We ran PET-OMat-S (machine-learned potential) on YSc2Ni3 in No. 123 and found that its lowest optical phonon frequency at Γ (imaginary shown as negative) is 77.39 cm⁻¹.
We ran PBEsol on MoWS6 in No. 85 (remark: doubtful: it relaxed to a cell whose proportions differ from the given one's by over 8%) and found that its lowest optical phonon frequency at Γ (imaginary shown as negative) is 20.41 cm⁻¹, its ⟨ε_∞⟩ is 10.54 and its directionally averaged long-wavelength refractive index is 3.247.
When MnFe2Si in Fm-3m (+0.8% biaxial strain in the (110) plane) is calculated with PET-OMat-S (machine-learned potential), the lowest optical phonon frequency at Γ (imaginary shown as negative) is 257.4 cm⁻¹.
When V2FePd5 in No. 139 (on the lattice of Co2FePd5) is calculated with PBEsol, the lowest optical phonon frequency at Γ (imaginary shown as negative) is 114.7 cm⁻¹.
We ran HSE06 on HfLi3CuZn in R3m and found that its lowest optical phonon frequency at Γ (imaginary shown as negative) is 95.63 cm⁻¹.
When Zr5Te in No. 65 (at 8 GPa) is calculated with HSE06, the lowest optical phonon frequency at Γ (imaginary shown as negative) is -69.19 cm⁻¹.
We ran PBEsol on SrZnIn2Sn in No. 107 and found that its lowest optical phonon frequency at Γ (imaginary shown as negative) is 22.91 cm⁻¹, its ab-plane electron-phonon resistivity at 300 K is 25.82 μΩ-cm, its phonon-limited resistivity along the c axis at 300 K is 57.08 μΩ-cm, its electron-phonon coupling constant λ is 0.400 and its mean free path of electrons at 300 K is 9.112 nm.
We ran MACE-MPA-0 (machine-learned potential) on Zr2GeC in R3m (on the lattice of Ti2GeC) and found that its lowest optical phonon frequency at Γ (imaginary shown as negative) is 168.4 cm⁻¹.
We ran r²SCAN on stannite Cu2ZnGeSe4 in I-42m and found that its lowest optical phonon frequency at Γ (imaginary shown as negative) is 62.81 cm⁻¹.
We ran PBEsol on Mg3Hg2Te5 in No. 160 and found that its lowest optical phonon frequency at Γ (imaginary shown as negative) is 15.87 cm⁻¹.
When GaBPSb in No. 24 is calculated with MACE-MPA-0 (machine-learned potential), the lowest optical phonon frequency at Γ (imaginary shown as negative) is 77.11 cm⁻¹.
When V4NiZn in P4/mmm is calculated with PET-OMat-S (machine-learned potential), the lowest optical phonon frequency at Γ (imaginary shown as negative) is 68.61 cm⁻¹.
We ran r²SCAN on Zn5S2SeTe2 in No. 8 (+1% biaxial strain in the (001) plane) and found that its lowest optical phonon frequency at Γ (imaginary shown as negative) is 53.55 cm⁻¹.
We ran PET-OMat-S (machine-learned potential) on WMoGa in No. 107 and found that its lowest optical phonon frequency at Γ (imaginary shown as negative) is 144.4 cm⁻¹.
We ran HSE06+D3 on BTe in Fmm2 and found that its lowest optical phonon frequency at Γ (imaginary shown as negative) is 88.12 cm⁻¹.
When ZnSnBi2 in No. 122 (+1.5% uniaxial strain along [001]) is calculated with r²SCAN, the lowest optical phonon frequency at Γ (imaginary shown as negative) is 31.41 cm⁻¹.
When CuAl2AsSe2 in No. 119 is calculated with PET-OMAD-S (machine-learned potential), the lowest optical phonon frequency at Γ (imaginary shown as negative) is 62.01 cm⁻¹, the mean κ_lat (T = 300 K) is 9.071 W/(m·K), the lattice thermal conductivity perpendicular to the c axis at 300 K is 10.62 W/(m·K) and the Tr(κ_L)/3 at 300 K with zero isotopic mass variance is 9.231 W/(m·K).
We ran HSEsol on Ta5Fe in No. 123 and found that its lowest optical phonon frequency at Γ (imaginary shown as negative) is 61.27 cm⁻¹.
When MgZn5O6 in No. 164 (+1% uniaxial strain along [0001]) is calculated with PBEsol, the lowest optical phonon frequency at Γ (imaginary shown as negative) is 64.09 cm⁻¹.
When CsNaS2 in No. 44 is calculated with PBEsol, the lowest optical phonon frequency at Γ (imaginary shown as negative) is 81.80 cm⁻¹, the ⟨ε_∞⟩ is 3.160 and the directionally averaged long-wavelength refractive index is 1.778.
When Cr3Si-type V3Pt (+0.75% uniaxial strain along [110]) is calculated with CHGNet 0.3.0 (machine-learned potential), the lowest optical phonon frequency at Γ (imaginary shown as negative) is -30.26 cm⁻¹.
We ran r²SCAN on ZrMo2O8 in C2/c (-1.5% uniaxial strain along [001]) and found that its lowest optical phonon frequency at Γ (imaginary shown as negative) is 67.07 cm⁻¹, its ⟨ε_∞⟩ is 4.572 and its directionally averaged long-wavelength refractive index is 2.138.
We ran r²SCAN on PbCrF6 in No. 148 (on the lattice of CaCrF6) (remark: doubtful: the cell isn't fully relaxed) and found that its lowest optical phonon frequency at Γ (imaginary shown as negative) is 73.57 cm⁻¹.
We ran PBEsol on Hf3Al2B4 in R32 (+1.6% uniaxial strain along [1-100], other dimensions held) and found that its lowest optical phonon frequency at Γ (imaginary shown as negative) is 111.7 cm⁻¹.
We ran optB86b-vdW on beryllium telluride (BeTe) in No. 164 and found that its lowest optical phonon frequency at Γ (imaginary shown as negative) is 38.32 cm⁻¹.
When Zr2SSeTe2 in No. 156 is calculated with HSE06+D3(BJ), the lowest optical phonon frequency at Γ (imaginary shown as negative) is 32.93 cm⁻¹.
We ran GFN1-xTB (tight binding) on In3BP4 in No. 160 and found that its lowest optical phonon frequency at Γ (imaginary shown as negative) is 31.67 cm⁻¹.
We ran PBEsol on Y3CuAl3Sn2 in No. 189 and found that its lowest optical phonon frequency at Γ (imaginary shown as negative) is 89.06 cm⁻¹, its ab-plane electron-phonon resistivity at 300 K is 28.53 μΩ-cm, its phonon-limited resistivity along the c axis at 300 K is 35.66 μΩ-cm, its electron-phonon coupling constant λ is 0.332 and its mean free path of electrons at 300 K is 6.901 nm.
When CdO in Fm-3m (-2.4% uniaxial strain along [001], other dimensions held) is calculated with PBEsol, the lowest optical phonon frequency at Γ (imaginary shown as negative) is 249.2 cm⁻¹.
We ran PBEsol on Mg2Cd2HgTe5 in No. 160 (at 4.5 GPa) and found that its lowest optical phonon frequency at Γ (imaginary shown as negative) is 11.47 cm⁻¹.
We ran PBEsol on VTa2NbC4 in No. 123 and found that its lowest optical phonon frequency at Γ (imaginary shown as negative) is 112.1 cm⁻¹.
When Ga4Al2P5Sb in P3m1 is calculated with PET-OMat-S (machine-learned potential), the lowest optical phonon frequency at Γ (imaginary shown as negative) is 40.83 cm⁻¹.